First-principles data

formula, symmetry, method, density of states within about 0.4 eV of the Fermi level [states/eV per atom]
Ti4GeB2P, "P-6m2, no. 187", vdW-DF, 0.478